Computed values

| compound | system | functional | remark | Ns↑ − Ns↓ in the atom's PAW sphere [electrons] |
|---|---|---|---|---|
| amorphous InGaZnO4 | H atom (neighbours Zn at 1.80 Å (which has 4 O); nearest O at 2.31 and 2.42 Å) with the most spin in its sphere at interstitial H (charge 0; as H on metal; nearest metals Zn at 1.8 Å, Ga at 2.5 Å, Ga at 2.6 Å, Ga at 2.8 Å and Zn at 2.9 Å) | LAK on r2SCAN geometries | a learned potential made the glass; the structure isn't a minimum in HSE06; this form is never the stable one in HSE06 | 0.280 |